Simulation summary

According to DFT-r2SCAN, Cu2PtSi [P21/m] has a net magnetic moment of 0.0 μB per atom.